First-principles data

monoclinic Sc3Zn4Al2 in No. 12, (010) facet, film 8.6 angstroms in thickness / r2SCAN / mean distance to the nearest neighbour 2.639 Å / distance between the film's outermost nuclei 6.716 Å / shortest distance between two atoms 2.488 Å